Simulation summary

- uncovered Cu(111) compared with a SiOCH surrogate, methylated amorphous SiO2 carrying 2.8 Si-bound CH3 and 1.4 OH per nm², initial uptake of isopropoxodimethylaluminium with no inhibitor, precursor pressure of 10 Pa: transition-state theory on optB88-vdW//r2SCAN+rVV10 (no better than guessing on published processes) (remark: r2SCAN+rVV10 missed its lab check on sticking probabilities; first steps on ideal surfaces, not a film's selectivity; one patch of a glass that a learned potential made; the slab may have a lower form; this approach missed its lab check on selectivity; uptake on Cu(111) may be too high; uptake on SiOCH may be too high) log10 of the uptake rate ratio of Cu(111) to SiOCH at 150 °C -0.1, log10 of the uptake rate ratio of Cu(111) to SiOCH at 250 °C -0.6